Compound	Space group	Case	Theory	Remark	Result
Mo2InC	R3m	-	PBEsol	-	C13 130.7 GPa; C33 332.4 GPa; C44 98.05 GPa; direction-averaged Drude plasma frequency 4.881 eV; intraband plasma frequency ωp (E ∥ ab) 5.505 eV; free-carrier plasma energy in the c direction 3.295 eV
TiSc	P-3m1	4/4 superlattice	r²SCAN	-	N(E) within ~0.4 eV of EF 1.084 states/eV per atom; spin polarisation near the Fermi level -7.27 %; maximum spin magnetic moment on a single atom 0.570 μ_B
Bi2Ni	C2/m	under uniaxial strain of +0.8% in the [001] direction	PET-OMat-S (machine-learned potential)	without LO-TO splitting	top zone-centre optical mode 201 cm⁻¹
CsCd4As3	P4/mmm	-	M08-HX	-	theoretical smallest direct gap 2.723 eV
GaAlCuO4	Imma	-	r²SCAN	-	formation energy -2.07 eV atom⁻¹
AuAg2RbS2	C2/m	(010) plane strained biaxially by +1.6%, remaining dimensions unchanged	HSE06	-	theoretical bandgap 2.63 eV
BaB2GeO6	R-3	under uniaxial strain of +1.5% in the [0001] direction	PBEsol	-	lowest optical phonon frequency at Γ (imaginary shown as negative) 96.71 cm⁻¹; ε∞ (isotropic average) 3.343; n_avg (long-wavelength limit, mean over directions) 1.828; birefringence (ne − no) -0.102
Mg2ScZn	P4mm	-	r²SCAN	-	room-temperature resistivity 17.3 μΩ-cm